compound; symmetry; system; functional; result
Zr2Ni3Si; P63/mmc; (20-23) surface, no spin; PBEsol; specific surface energy 2.27 J/m2
Ba8SrCa7Mo8F56; P1; (10-1) surface; r2SCAN+U; specific surface energy 0.52 J/m2
hexagonal Cs2F6FeNa; R-3m, no. 166; (11-20) surface; r2SCAN+U; specific surface energy 0.37 J/m2
Zr5CuSb3; P63/mcm; (10-10) surface, sites: 1; RPA, on RPBE's structures; CO adsorption energy (RPA) -1.94 eV